Calculated properties

1. brownmillerite Fe2O5Sr2 (No. 46): HSE06 magnitude of the largest Fe magnetic moment within atomic spheres 3.95 Bohr magnetons, magnitude of the largest O magnetic moment within atomic spheres 0.12 Bohr magnetons [experimental value: Fe2O5Sr2 (Pnma): ordered moment 4.5 μB (for Fe, 77 K)]
2. Yb8Cl17 (C2/c): r2SCAN magnetic moment per atom 0.0 Bohr magnetons per atom
3. Al2CaMg3 (No. 12): r2SCAN cell volume per atom 23 Å³/atom
4. BaMnPb2Se4 (No. 63): r2SCAN+rVV10 distance to the convex hull 49 meV atom⁻¹, cohesive energy of the solid 3.97 eV atom⁻¹, crystal density 6.52 g/cm³, spin-orbit-corrected formation energy per atom -1.075 eV atom⁻¹